Simulation summary

We ran rVV10 on Ge3BrI5 (P3m1, trigonal) and found that its computed largest eigenvalue gap in the neighborhood of the Fermi level is 1.640 eV and its computed electronic gap between occupied and empty levels is 1.640 eV.
We ran LDA on the neutral oxygen vacancy (V_{O}) (site 4 of 6) in ordered Sn0.5Si0.5O2 (P2, monoclinic) (36-atom cell) and found that its computed largest eigenvalue gap in the neighborhood of the Fermi level is 2.126 eV and its computed electronic gap between occupied and empty levels is 2.126 eV.
When a neutral interstitial hydrogen atom (H_{i}) in Mg3MnTe4 (P-4m2, tetragonal) (32-atom cell) is calculated with HSE06, the computed largest eigenvalue gap in the neighborhood of the Fermi level is 2.200 eV, the computed electronic gap between occupied and empty levels is 2.200 eV, the net spin magnetic moment per cell is 1 Bohr magnetons and the highest spin moment of any atom is 4.346 Bohr magnetons.
When a chlorine-for-oxygen substitution (Cl_{O}) in MnO (manganese monoxide) (R-3m, rhombohedral) (1 in 14) is calculated with PBEsol, the computed largest eigenvalue gap in the neighborhood of the Fermi level is 0.894 eV and the computed electronic gap between occupied and empty levels is 0.000 eV. Experiment gives undoped MnO (Fm-3m) a band gap of 3.6 eV (298 K).
We ran optB88-vdW on ordered Al0.875Ga0.125P0.5As0.5 (Pmm2, orthorhombic) and found that its computed largest eigenvalue gap in the neighborhood of the Fermi level is 1.345 eV and its computed electronic gap between occupied and empty levels is 1.345 eV.
When the neutral germanium vacancy (V_{Ge}) in ordered Ge0.25Si0.75C (P3m1, trigonal) (32-atom cell) is calculated with PBEsol0 (remark: doubtful: the moment doesn't fit the electron count, so bands are partly filled on this k-mesh), the computed largest eigenvalue gap in the neighborhood of the Fermi level is 0.323 eV, the computed electronic gap between occupied and empty levels is 0.000 eV, the net spin magnetic moment per cell is 1.496 Bohr magnetons and the highest spin moment of any atom is 0.369 Bohr magnetons.
When Si substituting for Ga in AlInGaPSb2 (P21) (1 in 4) is calculated with r²SCAN, the computed largest eigenvalue gap in the neighborhood of the Fermi level is 0.392 eV and the computed electronic gap between occupied and empty levels is 0.000 eV.
We ran r²SCAN on ordered Ge0.375Si0.625 (R3m, rhombohedral) and found that its computed largest eigenvalue gap in the neighborhood of the Fermi level is 0.717 eV and its computed electronic gap between occupied and empty levels is 0.717 eV.